First-principles data

DFT-PBE predicts that P2Pt5 (space group C2/c, monoclinic) (nonmagnetic calculation) has a volume of 17 Å³ per atom.
DFT-r2SCAN gives AlLaNi3Zn (space group P2/m, monoclinic) a volume of 16 Å³ per atom.